Calculated properties

TASK run on GaSe₂ (P1), +0.8% strain applied along the [100] axis finished: conduction-band effective mass = 0.30 m₀